DFT results

* In6MoO12 (R-3): mBJ calculated smallest direct gap 3.086 eV
* C12H10Cl2CdN2O4 (P-1): LDA calculated smallest direct gap 2.325 eV
* NiAg3Cu4 (P2/m): PBEsol density 9.972 g/cm³, mean distance to the nearest neighbour 2.595 Å, lattice constant a 4.542 Å, lattice constant b 2.700 Å, lattice constant c 8.843 Å, β of the conventional cell 102.2 °
* Gd6Cu2ZnAg3 (I4mm): SevenNet-l3i5 (machine-learned potential) bulk modulus 63 GPa
* Fe14AlSn (Cmmm), +2% biaxial strain in the (010) plane: PBEsol net moment 1.91 μB per atom
* FeNb2S6 (Cm), Cm order with 56% unlike pairs: rVV10 volume 18.8 Å³ per atom
* HfPd2In (P4/mmm): HSE06 volume 18.2 Å³ per atom
* HgSnBi2 (I-42d): r2SCAN volume 38.6 Å³ per atom